DFT results

Calculations on the Σ37 (750)[001] symmetric tilt grain boundary in fcc Cu with DFT-r2SCAN yield a radius of the largest interstitial hole, to the nearest nucleus of 1.97 Å.